reduced-density amorphous InGaZnO₄ (ρ = 5.24 g cm⁻³), O atom (bonded to 2 Ga and 1 Zn; 2.57 Å from the defect) at interstitial H (charge -1; as a hydroxyl; nearest metals Ga at 2.4 Å, Zn at 2.5 Å, Ga at 2.6 Å, Zn at 2.6 Å and Zn at 3.0 Å); r2SCAN (remark: such values missed their lab check; a learned potential made the glass; metals trap two of the electrons, and in HSE06 such forms are almost never as stable as charge +1; includes a lasting rearrangement of the glass); ¹⁷O quadrupole coupling constant (C_Q): 4.68 MHz; η (EFG): 0.72